* amorphous In2O3, O atom (neighbours In at 2.07 Å (which has 4 O), In at 2.13 Å (4 O), In at 2.26 Å (5 O), In at 2.29 Å (5 O); 3.95 Å from the defect) at an O vacancy (charge +2; the missing O was bonded to 4 In; nearest metals In at 2.2 Å, In at 2.3 Å, In at 2.3 Å, In at 2.7 Å and In at 3.6 Å): r2SCAN with half a core hole (remark: such values missed their lab check; a learned potential made the glass; includes a lasting rearrangement of the glass) O K-edge absorption onset shift relative to the same atom without the defect 0.03 eV, O K-edge absorption centroid shift relative to the same atom without the defect -0.26 eV